Calculated properties

At the r2SCAN+rVV10 level, 4H-SiC(000-1), with one H on each top C atom, after replacing 6.1 H per nm² by Br (0.98 nm² cell) (remark: on the hexagonally stacked one of this polytype's two terraces) shows a q_C from Bader analysis before modification, averaged over surface C that will bond to 1 added Br of -2.19 e, a post-modification mean Bader charge of surface C bound to 1 added Br of -2.09 e, a ⟨d(C–Si)⟩ of the intact back bonds before modification for surface C bonded to 1 of the added Br atoms of 1.873 Å and a final mean length of surviving C–Si back bonds at surface C coordinated by 1 added Br of 1.881 Å.